Computed values

formula; system; functional; remark; energy relative to the polar orthorhombic Pca2_1 phase [meV per formula unit]
Lu-doped monoclinic ZrO2 (P21/c) with Lu on 18.8% of cation sites and charge-compensating vacancies on 4.69% of O sites; stress-free, Zr26Lu6O61 SQS supercell, one configuration; HSE06 on r2SCAN+rVV10 geometries; "not checked against measurements; the polar phase is strongly distorted; the monoclinic phase is strongly distorted"; -40.3